Calculated properties

Ga$_6$Mg$_5$ in P6$_3$/mcm, hexagonal / r2SCAN / width of hyperbolic range 0.00 eV / mean interband ε2 from 800 to 2500 nm 49
ScSrZn$_4$ in P6/mmm, hexagonal / r2SCAN / width of hyperbolic range 0.00 eV / mean interband ε2 from 800 to 2500 nm 23
La$_6$NiZn$_5$ in Immm, orthorhombic / r2SCAN / width of hyperbolic range 0.00 eV / mean interband ε2 from 800 to 2500 nm 37
LaPd$_6$Sn in P4/mmm, tetragonal / r2SCAN / width of hyperbolic range 0.00 eV / mean interband ε2 from 800 to 2500 nm 24
Al$_3$CuHf$_3$Ir$_2$ in P$\bar{6}$2m, hexagonal / r2SCAN / width of hyperbolic range 0.42 eV / mean interband ε2 from 800 to 2500 nm 31
AgBRh$_2$ in P$\bar{3}$m1, trigonal / r2SCAN / width of hyperbolic range 0.00 eV / mean interband ε2 from 800 to 2500 nm 28
Au$_6$Bi$_5$ in Cmmm, orthorhombic / r2SCAN / width of hyperbolic range 0.00 eV / mean interband ε2 from 800 to 2500 nm 48
Au$_4$BiGa$_3$La$_2$ in P$\bar{4}$m2, tetragonal / r2SCAN / width of hyperbolic range 0.00 eV / mean interband ε2 from 800 to 2500 nm 34
Cu$_{10}$HfSr in Pmmm, orthorhombic / r2SCAN / width of hyperbolic range 0.00 eV / mean interband ε2 from 800 to 2500 nm 45
BaCaPtSr$_2$ in P4/mmm, tetragonal / r2SCAN / width of hyperbolic range 0.00 eV / mean interband ε2 from 800 to 2500 nm 23
Au$_3$Mg$_3$Sr in P6$_3$/m, hexagonal / r2SCAN / width of hyperbolic range 0.00 eV / mean interband ε2 from 800 to 2500 nm 49
Ag$_3$Ti$_2$ in P4/nmm, tetragonal / r2SCAN / width of hyperbolic range 0.00 eV / mean interband ε2 from 800 to 2500 nm 33
Cu$_2$IrSc$_6$ in Immm, orthorhombic / r2SCAN / width of hyperbolic range 0.00 eV / mean interband ε2 from 800 to 2500 nm 35
MgZn in Cmcm, orthorhombic / r2SCAN / width of hyperbolic range 0.13 eV / mean interband ε2 from 800 to 2500 nm 35
NiRhSn$_2$Sr in P4/nmm, tetragonal / r2SCAN / width of hyperbolic range 0.00 eV / mean interband ε2 from 800 to 2500 nm 39
CCoY in P4/mmm, tetragonal / r2SCAN / width of hyperbolic range 0.00 eV / mean interband ε2 from 800 to 2500 nm 22
Os$_2$Si$_2$Tm in I4/mmm, tetragonal / r2SCAN / width of hyperbolic range 0.00 eV / mean interband ε2 from 800 to 2500 nm 26
CaRh2SiP in I4mm / r2SCAN / width of hyperbolic range 0.00 eV / mean interband ε2 from 800 to 2500 nm 27
Pd4Bi3 in I4/mmm / r2SCAN / width of hyperbolic range 0.00 eV / mean interband ε2 from 800 to 2500 nm 51
RhPt2Ga2 in P-3m1 / r2SCAN / width of hyperbolic range 0.00 eV / mean interband ε2 from 800 to 2500 nm 25
CaGaPd$_4$Sn$_2$ in R$\bar{3}$m, rhombohedral / r2SCAN / width of hyperbolic range 0.00 eV / mean interband ε2 from 800 to 2500 nm 19
CaCd$_4$Mg in C2/m, monoclinic / r2SCAN / width of hyperbolic range 0.00 eV / mean interband ε2 from 800 to 2500 nm 33
Al$_4$PtSc in Cmcm, orthorhombic / r2SCAN / width of hyperbolic range 0.00 eV / mean interband ε2 from 800 to 2500 nm 38
Al$_3$CuPd$_2$Zn$_3$ in P$\bar{6}$2m, hexagonal / r2SCAN / width of hyperbolic range 0.00 eV / mean interband ε2 from 800 to 2500 nm 46
In$_4$La$_3$Mg$_4$ in Immm, orthorhombic / r2SCAN / width of hyperbolic range 0.00 eV / mean interband ε2 from 800 to 2500 nm 28
Al$_4$La in Imma, orthorhombic / r2SCAN / width of hyperbolic range 0.00 eV / mean interband ε2 from 800 to 2500 nm 55
Ag$_3$Ca$_4$In in Pmm2, orthorhombic / r2SCAN / width of hyperbolic range 0.00 eV / mean interband ε2 from 800 to 2500 nm 34
Sr2Pd3PtSn4 in P-4m2 / r2SCAN / width of hyperbolic range 0.00 eV / mean interband ε2 from 800 to 2500 nm 37
La$_{12}$Si$_5$Zn in Immm, orthorhombic / r2SCAN / width of hyperbolic range 0.00 eV / mean interband ε2 from 800 to 2500 nm 42
Nb$_2$TaW in P4/mmm, tetragonal / r2SCAN / width of hyperbolic range 0.00 eV / mean interband ε2 from 800 to 2500 nm 18
Ca$_6$PdPt$_5$ in Cmmm, orthorhombic / r2SCAN / width of hyperbolic range 0.00 eV / mean interband ε2 from 800 to 2500 nm 46
AuBi$_8$Pt$_2$ in C2/m, monoclinic / r2SCAN+rVV10 / width of hyperbolic range 0.00 eV / mean interband ε2 from 800 to 2500 nm 71